As measured, RbBr (Fm-3m) has a refractive index of 1.553 (single crystal, at 589 nm, 298 K). With r2SCAN meta-GGA, we obtain for rock-salt rubidium bromide (Fm-3m, #225) (remark: of the electrons alone, at long wavelengths) a refractive index of 1.55 and a n_max − n_min of 0.000.